Calculated properties

low-density amorphous SiO2, reaction Si-O + H2O → Si-OH + H-O of one molecule with one Si-O bond, mean over 3 typical bonds by r²SCAN on r²SCAN+rVV10 geometries (remark: barely checked against measurements; the glass is a bond-switching model; probably about 0.2 eV too low, to judge by coupled cluster on molecules) → transition-state energy (relative to the free gas and the empty glass) 1.46 eV, activation barrier (from the molecule's lowest state beside the bond) 1.64 eV